Simulation summary

Q: What does r2SCAN+D3(BJ) give for the point defect Cl_Br in triclinic AuSe6Br2 [P-1, #2] (1 in 6)?
A: The substitution energy is -0.06 eV.

Task: estimate the vdW-DF3-opt2 result for Sc2Ni2Si [C2/c].
Answer: density of states within about 0.2 eV of the Fermi level 0.697 states/eV per atom

Q: What does r2SCAN+SOC give for monoclinic RbKN4 [C2/m, #12]?
A: The density of states within about 0.2 eV of the Fermi level is 0.579 states/eV per atom.

Task: estimate the HSE06 hybrid DFT result for trigonal Hf6CN2 [P-31m, #162].
Answer: calculated band gap 0.00 eV

Q: What does HSE06 hybrid DFT give for a (11-20) slab of rhombohedral Mg3La2Zn3 [R3m, #160] (12.5 Å film) (remark: doubtful: it includes the strain energy of another functional's geometry)?
A: The surface energy is 0.95 J/m².

Q: What does HSE06 hybrid DFT give for the (110) surface of SrLa5In4 [P4/mmm] (8.3 Å film)?
A: The density of states within about 0.2 eV of the Fermi level is 0.978 states/eV per atom.

Q: What does DFT (PBEsol) give for a (1 0 0) slab of tetragonal Zr2Rh2In [P4/mbm, #127] (3.7 Å film)?
A: The surface energy is 1.93 J/m².

Task: estimate the TM result for a (1 1 0) slab of monoclinic Hf3Zr2N4 [C2/m, #12] (12.1 Å film).
Answer: work function 3.57 eV

Task: estimate the r2SCAN meta-GGA result for the neutral point defect V_Sc (14-fold site) in orthorhombic Sc3P [Pnma, #62] (32-atom cell, Sc-rich).
Answer: formation energy 2.73 eV

Task: estimate the PET-OMat-S (machine-learned potential) result for rhombohedral K3LaBr6 [R-3, #148].
Answer: volume 42.4 Å³ per atom

Q: What does optB86b-vdW give for a (110) film of NbMnCoGa (about 10 Å thick)?
A: The work function is 4.71 eV.

Q: What does r2SCAN meta-GGA give for the neutral point defect Se_Te (site 6 of 6) in monoclinic Sn3Ge4SeTe6 [Cm, #8] (42-atom cell, from the pure elements) (remark: doubtful)?
A: The formation energy is -0.18 eV.